First-principles data

ZrTiS2 in Pmma, 1 + 1 superlattice by PET-MAD-S 1.6 (machine-learned potential) => bulk modulus 124 GPa